Compound, Space group, expt., Functional, Calculated smallest direct gap [eV]
4H-SiC, "P63mc, hexagonal", "SiC (3C, F-43m): smallest direct gap = 6.0 eV (298 K)", GLLB-SC, 4.729